Simulation summary

| compound | space group | method | calculated E_gap [eV] |
|---|---|---|---|
| trigonal GaBP2 | P3m1 | GW (G0W0 from PBE) | 1.00 |
| orthorhombic TaCoIr | Imma | AM05 | 0.00 |